DFT results

## clean Ge(001)-(2×1), neutral Si atom on Ge's site, 1.28 nm² cell
RPBE//r²SCAN+rVV10 results
remark: r2SCAN+rVV10 missed its lab check
segregation energy from the ninth to the top atomic layer, negative if favourable: 0.26 eV
E_seg(9→2), negative = favourable: 0.06 eV
segregation energy from layer 9 to layer 3 (between dimer rows), negative if favorable: 0.04 eV
E_seg, 9th → 3rd layer, under a dimer row (negative if favorable): -0.02 eV
segregation energy to the 4th atomic layer from the 9th, between the dimer rows (negative = energetically favored): 0.04 eV
segregation energy from layer 9 to layer 4 (beneath a dimer row), negative if favorable: -0.03 eV